Formula, System, Functional, Remark, Fraction of the conduction band edge state on cerium [%], Conduction band edge spin splitting (minority minus majority) [eV]
"substitutionally Ce-doped Zn₂SnO₄ (P₄₁₂₂) (6.25% of Zn sites, 1.5×10²¹ cm⁻³)", "dopants: neutral and periodic, site neighbors: 4 O, lattice: undoped r2SCAN, site symmetry: 2, SOC: off", TASK on r2SCAN geometries, not checked against measurements, 1.0, 0.016